Compound  Space group  Case  lab value  Functional  Result
tetragonal Nb2PbBaO6  P4/mmm  -  -  PBEsol  average DOS within approximately ±0.2 eV of the Fermi level 0.299 states/eV per atom
orthorhombic VTiO4  Cmmm  biaxially strained by -1.6% in the (100) plane  -  PBE  average DOS within approximately ±0.2 eV of the Fermi level 0.433 states/eV per atom; spin polarization around the Fermi energy 99.40 %; maximum local spin moment 1.070 μB
RuTi2  Fm-3m  -  -  MACE-MPA-0 (machine-learned potential)  ΔE_f -0.1 eV atom⁻¹
rhombohedral AlScO3  R32  R3 ordered phase, 29% dissimilar pairs  AlScO3 (orthorhombic perovskite, Pnma): bulk modulus = 218 GPa (298 K)  rigid-ion Morse (force field)  bulk modulus 239 GPa